First-principles data

Compound; Symmetry; Case; Functional; Remark; Result
ordered Hf0.5Zr0.5O2; Pc, No. 7; interstitial hydrogen neighboring yttrium on the zirconium site (H_i–Y_Zr), net spin 1 μB at charge -1 and 0 μB at charge -2, in a metastable form at charge -2; HISS; "one charge is never the lowest (negative U); this method missed its lab check"; "transition level above valence band (-1/-2) 3.50 eV; transition level below conduction band (-1/-2) 2.99 eV"
product complex of the gas-phase ligand exchange AlF3 + Al(N(CH3)2)3 → Al(N(CH3)2)F2 + Al(N(CH3)2)2F; -; singlet; ωB97M-V//ωB97X-D3(BJ); not checked against measurements; enthalpy at 298 K relative to the separated reactants -298.6 kJ/mol